europium tungsten nitride (Eu3W2N7) [I4/mmm, #139] | DFT-PBE | bulk modulus: 179 GPa
infinite-layer SrCuO2 [P4/mmm], kelvin: 600 | PBEsol+DMFT at 600 K, paramagnetic | lasting local moment by DMFT: 0.2 μB | largest instantaneous local moment along one axis by DMFT: 0.75 μB
LaO(OH) [P21, #4] | DFT (r2SCAN) | computed least direct gap: 4.90 eV
LiCaAlF6 [P312] | DFT (r2SCAN) | computed band gap: 8.79 eV [experiment: LiCaAlF6 (P-31c): optical gap 10.7 eV (optical absorption edge)]
spinel LiCrGeO4 [Imma, #74], element: Li | r2SCAN+U | mean binding energy of the Li: 5.11 eV per atom | mean voltage for removing all the Li: 5.11 V | swelling with the Li, against the emptied crystal: 3.7 % | energy above rivals with all the Li removed: 235 meV per atom | mean voltage of taking out all its Li: 5.11 V
sodium zinc sulfide (Na2ZnS2) [Ibam, #72] | r2SCAN+rVV10 | volume: 20.5 Å³ per atom
potassium uranium niobium oxide (KUNbO6) [Pbcm, #57] | DFT (r2SCAN) | energy of formation: -2.95 eV per atom
CsCuF6 [R-3] | hybrid DFT (HSE06) | computed least direct gap: 2.93 eV